{"compound": "bare W(110) versus amorphous Si3N4 with 4.3 NH2 and 4.3 NH per nm²", "system": "initial uptake of MoCl5 after the inhibitor acetic acid (100 Pa; a full layer wherever it stays), p_precursor = 10 Pa", "method": "transition-state theory on rev-vdW-DF2//r2SCAN+rVV10 (no better than guessing on published processes)", "remark": "this method missed its lab check on sticking probabilities; first steps on ideal surfaces, not a film's selectivity; one patch of a glass that a learned potential made; the slab has a lower form; this approach missed its lab check on selectivity; uptake on Si3N4 is rough; uptake on W(110) may be too low", "lg of the substrate-to-substrate uptake rate ratio, W(110) divided by Si3N4, T = 250 °C": -16.3, "lg of the substrate-to-substrate uptake rate ratio, W(110) divided by Si3N4, T = 400 °C": -12.6}